Formula & Case & Theory & Remark & Result \\
\hline
bare Ru(0001) & MoCl5 adsorbed on a full inhibitor layer of ethanol (bound by EtOH → C2H5O* + ½ H2; 5.7 per nm²), less one molecule per cell,, 1.57 nm² cell & rev-vdW-DF2//r²SCAN+rVV10 & not checked against measurements; the inhibitors move aside, over an unknown barrier & adsorption energy for molecular (undissociated) adsorption, negative if favourable -4.15 eV \\
isolated neutral Cr–Tc diatomic system & lowest-energy state found, zero impact parameter, as a function of c.m. collision energy & scalar-relativistic Hartree-Fock & not checked against measurements & r_min(E = 10 eV) 1.558 Å; r_min(E = 30 eV) 1.264 Å; r_min(E = 100 eV) 1.005 Å; r_min(E = 300 eV) 0.798 Å; r_min(E = 1000 eV) 0.594 Å; r_min(E = 3000 eV) 0.4109 Å \\
dissociation of adsorbed WCl₅ into WCl₄* and Cl* on Si-terminated t-WSi₂(112) (tetragonal) & - & harmonic transition-state theory on optB88-vdW//rev-vdW-DF2 & the same calculation in rev-vdW-DF2 missed its lab check on barriers; a reactant or product has no intact minimum; further bonds break past the saddle & lg(k_fwd/s⁻¹) at 200 °C 12.0; lg(k_fwd/s⁻¹) at 300 °C 12.2; lg(k_fwd/s⁻¹) at 400 °C 12.3; reactive sticking coefficient at 300 °C (log10) 0.0 \\
amorphous Si₃N₄ film surface with NH₂ and NH site densities of 4.3 and 4.3 nm⁻², respectively & reaction N-H* + Ti(NMe2)4 → N-Ti(NMe2)3* + HNMe2 (Ti(NMe2)4 = tetrakis(dimethylamido)titanium), 10 Pa gas pressure, 1.16 nm² cell & transition-state theory on optB88-vdW//r²SCAN+rVV10 & r2SCAN+rVV10 missed its lab check on sticking probabilities; its edge-sharing tetrahedra may be unusually reactive; one patch of a glass that a learned potential made; the slab has a lower form & log10(r_net / s⁻¹) per site at 150 °C, competing reactions neglected 3.1; log10(r_net / s⁻¹) per site at 250 °C, competing reactions neglected 1.8; log10(r_net / s⁻¹) per site at 350 °C, competing reactions neglected 0.9; log10(r_net / s⁻¹) per site at 450 °C, competing reactions neglected 0.2 \\
tetragonal (P42/nmc) HfO2 with Ge on 18.8% of the cation sites & stress-free, one quasi-random Hf26Ge6O64 cell & r²SCAN+rVV10 & the tetragonal cell is distorted, and is tetragonal only on average & average effective coordination number of Ge 4.8; average bond length of Ge 1.851 Å; average effective coordination number of Hf 6.2; average bond length of Hf 2.111 Å; average effective coordination number of O 2.7; average bond length of O 2.036 Å \\
amorphous InGaZnO₄ quenched at 270 K/ps & O atom (bonded to 1 In, 1 Ga and 1 Zn; 2.98 Å from the defect) at an O vacancy (charge +2; the missing O was bonded to 2 In and 1 Ga; nearest metals Ga at 1.9 Å, In at 2.4 Å, In at 2.6 Å, Ga at 3.5 Å and Ga at 3.5 Å) & HSE06 on r²SCAN geometries & such values missed their lab check; a learned potential made the glass & ¹⁷O quadrupole coupling constant (C_Q) 5.96 MHz \\
β-Ga₂O₃:Ce (C2/m) with [Ce] = 3.2×10²¹ cm⁻³ (8.33% of the Ga sites) & neutral dopant in a periodic supercell, site coordinated by 6 O, undoped r2SCAN lattice parameters, without SOC & TASK on r²SCAN geometries & not checked against measurements; dopant states pin the Fermi level, so the carrier count is an estimate; the valence band edge is ill-defined & shift due to doping of the lowest-energy majority-spin level arising from the splitting of the valence band maximum (VBM) -0.100 eV; majority-spin spectral weight of the lowest VBM sublevel 42 %; shift of the second-lowest majority-spin VBM-derived level upon doping -0.044 eV; majority-spin spectral weight of the second-lowest VBM sublevel 35 % \\
the reaction Mo((CH3)3CN)2(N(CH3)2)2* → Mo(CH3C(CH2)(CH3)N)((CH3)3CN)(N(CH3)2)2* + H* on Mo(110) precovered with 4.6 H per nm² & 1.75 nm² cell & r²SCAN+rVV10//rev-vdW-DF2 & the same calculation in rev-vdW-DF2 missed its lab check on clean surfaces' barriers & E_a from the adsorbed reactant 0.81 eV; transition-state energy referenced to the vapour-phase reactant -4.42 eV; difference in gas-referenced transition-state energy between the covered and clean surfaces (covered − clean) 0.05 eV \\
dissociation of adsorbed H₂ into 2 adsorbed H atoms on Rh(111) & - & rev-vdW-DF2 & not checked against measurements & ΔE_rxn (species adsorbed separately) -0.57 eV \\
polar orthorhombic Hf₀.₂₅Zr₀.₇₅O₂ with Ce substituting for 3.12% of the cations & σ = 0, Zr₂₄Hf₇CeO₆₄ SQS (one configuration), homogeneous P reversal through Pbcm, O anions traversing the metal planes & r²SCAN+rVV10 & - & mean anion shift relative to the cation sublattice 0.702 Å; anion effective charge Z_eff averaged over its displacement -2.03 e \\
gas-phase dissociative ionization e⁻ + GaH(NEtMe) → Ga(NEtMe) + H⁺ + 2 e⁻ & - & ωB97M-V//ωB97X-D3(BJ) & not checked against measurements & thermochemical onset at 0 K 14.71 eV \\
gaseous BCl2(hmds) & hmds: bis(trimethylsilyl)amido & PBE0-D3(BJ) & - & d_B-Cl (central atom-ligand bond) 1.776 Å; d_B-N (central atom-ligand bond) 1.397 Å; IAO atomic charge at the B centre 0.24 e; QTAIM atomic charge q(B) at the central atom 2.13 e \\
(Sr, Ta) co-doped monoclinic ZrO₂ (P21/c) with 3.12% Sr and 6.25% Ta on the cation sites & σ = 0, single SQS configuration, Zr₂₉Ta₂SrO₆₄ & GGA-PBEsol & - & tr(ε^S)/3 (static, relative) 21.3; smallest principal component of the clamped static dielectric tensor 17.2; intermediate principal low-frequency dielectric constant at constant strain, ionic plus electronic 22.4; maximum principal value of the clamped static dielectric tensor (constant strain) 24.5 \\
amorphous-phase Al₂O₃ & reaction Al-O + H2S → Al-SH + H-O of one molecule with one Al-O bond, at one 1.88 Å bond selected for low transition-state and product energies, attacked Al coordinated by 5 O, leaving O by 3 Al, Al–O–Al angles of 94° and 131° to the breaking bond & r²SCAN+rVV10 & this method missed its lab check on reaction energies; a learned potential made the glass; other bonds change too; the search is unsure in glasses with a metal; the attacked bond doesn't fully break & reaction energy ΔE referenced to the isolated molecule and the bare glass, negative if favorable 0.09 eV \\
gaseous HfCp2Cl⁻ & singlet, anion of: chlorobis(cyclopentadienyl)hafnium & ωB97X-D3(BJ) & - & q_Hirshfeld(Hf) 0.28 e; sum of Hirshfeld atomic charges over each C5H5 ligand -0.46 e; q_Hirshfeld(Cl) -0.36 e \\
isolated neutral K–Rb diatomic system & lowest electronic state found, classical scattering, repulsive part of the potential, K projectile on a stationary Rb target, lab-frame energy & scalar-relativistic r²SCAN & not checked against measurements & nuclear stopping cross-section ε_n at an incident energy of 146 eV 288 eV Å²; nuclear stopping cross-section ε_n at an incident energy of 437 eV 485 eV Å²; nuclear stopping cross-section ε_n at an incident energy of 1457 eV 765 eV Å²; nuclear stopping cross-section ε_n at an incident energy of 4372 eV 1100 eV Å² \\
neutral Si–O bond hydrolysis in Si(OH)₂F–OSiH₃ (SiO₂ cluster model) in water & neat H₂O, associative path, 3 added explicit H₂O & DLPNO-CCSD(T)/CBS//B3LYP-D4 plus ωB97M-V/SMD solvation & this method missed its lab check & Gibbs free energy of the reactant complex relative to the separated reactants at 25 °C 13.0 kJ mol⁻¹; G_rel of the 1st TS (forming Si–O bond, 25 °C, zero at separated reactants) 39.0 kJ mol⁻¹; Gibbs free energy at 25 °C of adduct intermediate Int1 referenced to the infinitely separated reactants 33.1 kJ mol⁻¹; relative free energy at 25 °C of the adduct formed as the second intermediate, with the sum of the isolated reactants set to zero 57.8 kJ mol⁻¹; ΔG(separated reactants → H-transfer TS3) at 25 °C 61.4 kJ mol⁻¹; Gibbs energy ΔG at 25 °C of the third intermediate (an adduct) referenced to infinitely separated reactants 58.2 kJ mol⁻¹ \\
the reaction CCN* → C2* + N* on Si-terminated NbSi2(10-12) & - & RPBE//rev-vdW-DF2 & the surface itself rearranges & E_a from the adsorbed reactant 1.13 eV \\
neutral Si–O bond hydrolysis in SiF₃–OSi(OH)₂F (SiO₂ cluster model) in water & neat H₂O, associative path, 3 added explicit H₂O & PBE0-D3(BJ)/SMD//B3LYP-D4 & this method missed its lab check & ΔG(TS4) vs. separated reactants (Si–O cleavage, 25 °C) 22.1 kJ mol⁻¹; ΔG of the product complex vs. separated reactants (25 °C) 9.1 kJ mol⁻¹ \\
GaN (112̄0) surface, otherwise clean & reaction NH2* → NH* + H* (decomposition of an adsorbed fragment; the group's H moves to a surface N atom that is three or more bonds from its site, and its N atom bonds to a surface Ga atom that is two bonds from its site) at two bonded surface atoms (Ga-NH2 and N-H), lateral cell area of 1.14 nm² & rev-vdW-DF2//r²SCAN+rVV10 & not checked against measurements & net energy change on reaction, ΔE 1.53 eV; E_rxn to the product, at the best site located 1.39 eV \\
β-Ga2O3 (C2/m) with Hf on 4.17% of the Ga sites (1.6×10²¹ cm⁻³) & periodic array of neutral dopants, site beside 6 O, at the undoped r2SCAN lattice, site symmetry m & r²SCAN & not checked against measurements & mean bond distance between the hafnium atom and its first neighbours 2.065 Å; shortest Hf nearest-neighbor distance 1.999 Å; longest Hf nearest-neighbor bond length 2.141 Å; Hf off-center displacement 0.08 Å; average bond length of the replaced host atom before doping 1.998 Å; mean normal strain (ε_xx + ε_yy + ε_zz)/3 on freeing the cell 0.724 % \\
amorphous HfO₂ film surface with an areal OH density of 6.7/nm² & reaction O-H* + APTES → O-Si(OEt)2(C3H8N)* + EtOH (APTES = (3-aminopropyl)triethoxysilane), 10 Pa gas pressure, 1.19 nm² cell & transition-state theory on r²SCAN+rVV10 & this method missed its lab check on sticking probabilities; one patch of a glass that a learned potential made; with estimated vibrations & Arrhenius activation energy of the surface reaction starting from the adsorbed state at 250 °C 0.88 eV; lg(A/s⁻¹) for the forward reaction of the adsorbed reactant, T = 250 °C 11.7; log10 of the rate constant from the adsorbed state in s⁻¹ at 250 °C 3.3; log10(k_rev/s⁻¹) at 250 °C 1.7; base-10 logarithm of the reactive sticking coefficient, 250 °C 0.0 \\
O at the Σ11 (113)[1-10] symmetric tilt grain boundary in fcc Ir & substituting for Ir, 2.72 solute atoms per nm² & r²SCAN & - & shortest O–Ir interatomic distance 1.92 Å; Q_Bader of solute O -0.81 e; dilation normal to the GB plane relative to the clean GB -0.04 Å \\
GaAs (gallium arsenide) & As vacancy adjacent to a H interstitial (V_{As}–Hᵢ), charge -1, spin 1/2, about C1 symmetry, nucleus: As with 4 Ga at 2.44 to 2.49 Å, 2.49 Å from the atom with the most spin & HSE & this charge is never the stable one & quadrupole coupling constant e²qQ/h of ⁷⁵As -20.2 MHz; EFG asymmetry (V_xx − V_yy)/V_zz 0.76; spin-up minus spin-down electron count in the atom's Voronoi cell 0.078 electrons; site-projected net spin of s character (PAW sphere) 0.008 electrons; integrated p spin density inside the atomic PAW sphere 0.033 electrons; d-projected spin magnetization within the atom's PAW sphere 0.002 electrons \\